Calculations on K2GeBr2Cl2 [I4/mmm] with r2SCAN+rVV10 yield a DOS-weighted average of E − E_VBM over occupied Br 4p states of -2.76 eV, a chlorine 3p occupation number per atom of 5.5 and a DOS-weighted average of E − E_VBM over occupied Cl 3p states of -4.19 eV.